## F1 Tl1 (Cmcm)
DFT-HSE06 results
remark: doubtful: it includes the strain energy of another functional's geometry
energy relative to the Pbcm structure: 5.850 meV/atom